Simulation summary

| Compound | Case | Method | Lowest Wiberg bond order from As to the ligand's phenolic O | Highest Wiberg bond order from As to the ligand's phenolic O | Wiberg index for the arsenic–hydroxide bond |
|---|---|---|---|---|---|
| [As(C6H4O2)2(OH)2]- in aqueous media | octahedral, singlet, ligand bound by 4 phenolic O; ligand, in any protonation state: catecholate | ωB97M-V/SMD//B3LYP-D4 with no outer waters | 0.53 | 0.56 | 0.67 |